Compound & Space group & System & Theory & Substitution energy [eV] \\
\hline
MgYGe & I4/mmm & Al$_{\mathrm{Ge}}$, 1 of 10 replaced & PET-MAD-S 1.6 (machine-learned potential) & 1.43 \\
bcc gold & - & Zr$_{\mathrm{Au}}$, 1 of 32 replaced & PET-MAD-S 1.6 (machine-learned potential) & -2.00 \\
SrPdGe3 & I4mm & Au substituting for Pd, 1 in 5 & PET-OMAD-S (machine-learned potential) & 0.72 \\
ScTiSi & P4/nmm & vanadium incorporated on the titanium sublattice, 1 of 8 replaced & DFT-r2SCAN & 0.15 \\